First-principles data

At the PBEsol level, Hf2ZrCN2 [P-3m1] shows an electrical resistivity at 300 K of 13.2 μΩ·cm.